With PBE0, we obtain for Hf on Si's site next to a vacancy of N in β-Si3N4 [P63/m] a pairing energy ((Hf_Si–Va_N)^••• formed from Hf_Si^× + Va_N^•••, energy released on pairing) of 1.00 eV, a pairing energy ((Hf_Si–Va_N)^• formed from Hf_Si^× + Va_N^•, energy released on pairing) of 1.57 eV, a pairing energy ((Hf_Si–Va_N)^× formed from Hf_Si^× + Va_N^×, energy released on pairing) of 2.28 eV, a pairing energy ((Hf_Si–Va_N)′ formed from Hf_Si^× + Va_N′, energy released on pairing) of 2.34 eV, a pairing energy ((Hf_Si–Va_N)′′ formed from Hf_Si′ + Va_N′, energy released on pairing) of 2.26 eV and a pairing energy ((Hf_Si–Va_N)′′′ formed from Hf_Si′ + Va_N′′, energy released on pairing) of 1.81 eV.

Calculations on Se on S's site next to Ti on Mo's site in 2H-MoS2 [P63/mmc] with HSE06 yield a pairing energy (Fermi level at the valence band maximum, energy released on pairing) of -0.05 eV, a pairing energy (Fermi level in the middle of the gap, energy released on pairing) of -0.02 eV, a pairing energy (Fermi level at the conduction band minimum, energy released on pairing) of -0.02 eV and a pairing energy (neutral pair from neutral constituents, energy released on pairing) of -0.05 eV.